{"compound": "Ba3STeSe", "space_group": "P2/m", "system": "1 + 1 superlattice", "method": "r2SCAN meta-GGA", "volume [Å³/atom]": 37.8}